DFT results

- ZnGeN2 (No. 156), under uniaxial strain of +2.4% in the [11-20] direction: LDA lowest Γ-point phonon frequency excluding acoustic modes (imaginary reported as negative) 119.8 1/cm
- Sn2Ge3Si3 (Pm): PBE lowest Γ-point phonon frequency excluding acoustic modes (imaginary reported as negative) 44.34 1/cm
- MoWO5 (No. 107): SevenNet-l3i5 (machine-learned potential) lowest Γ-point phonon frequency excluding acoustic modes (imaginary reported as negative) -130.2 1/cm
- NaCl-type SnSb, under uniaxial strain of -1% in the [001] direction: LDA lowest Γ-point phonon frequency excluding acoustic modes (imaginary reported as negative) 80.98 1/cm
- GaAl2B2N5 (No. 160), under uniaxial strain of -2.4% in the [0001] direction: PBE lowest Γ-point phonon frequency excluding acoustic modes (imaginary reported as negative) 111.9 1/cm, direction-averaged optical dielectric constant 4.995, long-wavelength refractive index n_∞ averaged over polarisation directions 2.235, linear birefringence (e-ray index minus o-ray index) -0.068
- RhNiAl2 (No. 123): PBE lowest Γ-point phonon frequency excluding acoustic modes (imaginary reported as negative) 151.7 1/cm
- CdSnO2 (No. 99), under an applied pressure of 3 GPa: rev-vdW-DF2 lowest Γ-point phonon frequency excluding acoustic modes (imaginary reported as negative) 112.8 1/cm
- Ga2AlSbAs2 (No. 119): PET-MAD-S 1.6 (machine-learned potential) lowest Γ-point phonon frequency excluding acoustic modes (imaginary reported as negative) 69.53 1/cm